Calculated properties

Crystal	Symmetry	Case	Method	Defect formation enthalpy ΔH_f [eV]
In2La6C	Fm-3m	neutral indium-on-lanthanum antisite defect (In_{La}), 36-atom cell, μ_i = μ_i(pure element)	PBEsol	0.2